1. Os₂Sb₂TeS (P-1), -3.6% uniaxial strain along [010], other dimensions held: r²SCAN electron effective mass m* 0.53 mₑ